Calculated properties

pyrite-type SiN2 | DFT-PBEsol | computed largest Eg near the Fermi energy: 5.107 eV | computed energy gap between occupied and unoccupied states: 5.107 eV
Zn3Cd3Se2Te4 in P3m1, No. 156, Ga incorporated on the Cd sublattice (Ga(Cd)) (site 1 of 3), 1 in 12 | DFT-r2SCAN | computed largest Eg near the Fermi energy: 0.601 eV | computed energy gap between occupied and unoccupied states: 0.000 eV
palmierite-type Nb2Ba3O8, Na incorporated on the Nb sublattice (Na(Nb)), 1 in 4 | r2SCAN+rVV10 | computed largest Eg near the Fermi energy: 2.138 eV | computed energy gap between occupied and unoccupied states: 0.000 eV
rubidium sodium magnesium phosphide (RbNaMg2P2) in P4mm, No. 99 | DFT-HSE06 | computed largest Eg near the Fermi energy: 1.944 eV | computed energy gap between occupied and unoccupied states: 1.944 eV
Al3Ca3Si2SbO14 in P321, No. 150, F incorporated on the O sublattice (F(O)) (next to 1 Al and 1 Si), 1 in 42 | DFT-HSE06 | computed largest Eg near the Fermi energy: 3.496 eV | computed energy gap between occupied and unoccupied states: 1.491 eV | net spin magnetisation per cell: 1 μ_B | maximum local spin moment: 0.174 μ_B
Sr3WO6 in P21/c, Mg substituting for Sr (8-fold site), 16.7% Mg | DFT-PBEsol | computed largest Eg near the Fermi energy: 3.089 eV | computed energy gap between occupied and unoccupied states: 3.089 eV
CdZn7S8 in Pm, P substituting for S (site 6 of 8), 1 in 16 | DFT-HSE06 (remark: doubtful: the k-mesh, or the interpolation on it, may be too coarse) | computed largest Eg near the Fermi energy: 1.816 eV | computed energy gap between occupied and unoccupied states: 0.000 eV | net spin magnetisation per cell: 1 μ_B | maximum local spin moment: 0.274 μ_B
thallium zirconium sulfide (Tl2ZrS3) in P21/m, No. 11, neutral missing Zr atom (v(Zr)), 24-atom cell | GW (G0W0@r2SCAN) | computed largest Eg near the Fermi energy: 1.082 eV | computed energy gap between occupied and unoccupied states: 1.082 eV
Cs3PS3 in R3m, No. 160 | r2SCANh | computed largest Eg near the Fermi energy: 3.381 eV | computed energy gap between occupied and unoccupied states: 3.381 eV
potassium barium bismuth hydride (K2BaBiH) in P2/m, No. 10, Cs incorporated on the Ba sublattice (Cs(Ba)), 1 in 6 | DFT-HSE06 | computed largest Eg near the Fermi energy: 1.098 eV | computed energy gap between occupied and unoccupied states: 0.000 eV
niobium vanadium oxide (NbVO5) in Pnma, No. 62, Hf incorporated on the Nb sublattice (Hf(Nb)), 1 in 4 | DFT-HSE06 | computed largest Eg near the Fermi energy: 1.752 eV | computed energy gap between occupied and unoccupied states: 0.000 eV | net spin magnetisation per cell: 1 μ_B | maximum local spin moment: 0.248 μ_B
Zn2Hg2Se3Te in R3m, No. 160, S incorporated on the Te sublattice (S(Te)), 1 in 4 | DFT-HSE06 | computed largest Eg near the Fermi energy: 0.273 eV | computed energy gap between occupied and unoccupied states: 0.273 eV
thorium tantalum oxide (ThTa2O7) in P-1, No. 2, neutral missing O atom (v(O)) (site 4 of 7), 40-atom cell | DD-r2SCANH (remark: doubtful) | computed largest Eg near the Fermi energy: 3.401 eV | net spin magnetisation per cell: 0.500 μ_B | maximum local spin moment: 0.071 μ_B
Cs4Ag2PBi in Amm2, No. 38, neutral missing Ag atom (v(Ag)), 32-atom cell | DFT-HSE06 (remark: doubtful: a missing or small moment may come from starting with too little spin, or none) | computed largest Eg near the Fermi energy: 1.219 eV
calcium tin selenide (CaSn2Se3) in C2/m, No. 12, Sc incorporated on the Ca sublattice (Sc(Ca)), 1 in 5 | DFT-HSE06 | computed largest Eg near the Fermi energy: 0.835 eV | computed energy gap between occupied and unoccupied states: 0.000 eV
gallium aluminum arsenide (Ga5Al3As8) in P-4m2, No. 115, Te incorporated on the As sublattice (Te(As)) (next to 1 Al and 3 Ga), 1 in 32 | DFT-PBEsol | computed largest Eg near the Fermi energy: 0.837 eV | computed energy gap between occupied and unoccupied states: 0.000 eV
lanthanum tantalum niobium oxide (La2TaNbO8) in P2, No. 3 | AM05 | computed largest Eg near the Fermi energy: 3.520 eV | computed energy gap between occupied and unoccupied states: 3.520 eV
HgCd6SeTe6 in R3m, No. 160, neutral missing Te atom (v(Te)) (site 4 of 6), 42-atom cell | DFT-HSE06 | computed largest Eg near the Fermi energy: 1.223 eV | computed energy gap between occupied and unoccupied states: 1.223 eV
tantalum niobium oxide (TaNbO5) in Cc, No. 9, neutral H interstitial (H(i)), 28-atom cell | DFT-HSE06 | computed largest Eg near the Fermi energy: 3.175 eV | computed energy gap between occupied and unoccupied states: 1.444 eV | net spin magnetisation per cell: 1 μ_B | maximum local spin moment: 0.418 μ_B
CdCu2GeS2Te2 in Fmm2, No. 42, neutral native S interstitial (S(i)), 32-atom cell | r2SCAN0 | computed largest Eg near the Fermi energy: 1.677 eV | computed energy gap between occupied and unoccupied states: 1.677 eV
SC16 gallium(III) arsenide, vanadium incorporated on the Ga sublattice, 1 in 16 | DFT-HSE06 | computed largest Eg near the Fermi energy: 0.415 eV | computed energy gap between occupied and unoccupied states: 0.415 eV | net spin magnetisation per cell: 2 μ_B | maximum local spin moment: 2.094 μ_B [lab value: undoped GaAs (zincblende, F-43m): band gap = 1.5 eV]
zinc aluminum tin oxide (ZnAl2SnO6) in R3, No. 146, Pb incorporated on the Sn sublattice (Pb(Sn)), 1 in 4 | DFT-HSE06 | computed largest Eg near the Fermi energy: 3.845 eV | computed energy gap between occupied and unoccupied states: 3.845 eV
IrN2 in P21/c, Nb substituting for Ir, 12.5% Nb | DFT-HSE06 | computed largest Eg near the Fermi energy: 0.873 eV | computed energy gap between occupied and unoccupied states: 0.873 eV
Al3PAsSb in P1, No. 1, neutral missing P atom (v(P)) (site 1 of 2), 48-atom cell | DD-PBE0 | computed largest Eg near the Fermi energy: 0.634 eV | computed energy gap between occupied and unoccupied states: 0.634 eV | net spin magnetisation per cell: 1 μ_B | maximum local spin moment: 0.140 μ_B